Calculated properties

Compound; Space group; Functional; Linear dichroism at the O 1s absorption edge [Mb]; E_CBM − E_peak for the first O K-edge XANES peak (BSE) [eV]
cubic zirconium dioxide; -; BSE on r2SCAN; 0.00; 0.8
SiNOF5; P1; BSE on r2SCAN; 15.33; 7.6